First-principles data

Al2TaNbO8 in Cm, +3.6% biaxial strain in the (001) plane; DFT (PBE); calculated bandgap energy 3.53 eV
Ti3Co3Ge2Si in P-6, under uniaxial strain of +2.4% in the [1-100] direction; DFT (PBEsol); calculated bandgap energy 0.00 eV